Computed values

Calculations on W on the Hf site (W_Hf) in o-HfO2 (space group Pca21) (charge -1, spin 3/2, about C1 symmetry, nucleus: Hf with 7 O at 2.04 to 2.23 Å, 3.41 Å from the atom with the most spin) with DD-PBE0 on HSE06 geometries (remark: the electron may be partly the host's own) yield a net spin on the atom (in its Voronoi cell) of 0.007 electrons.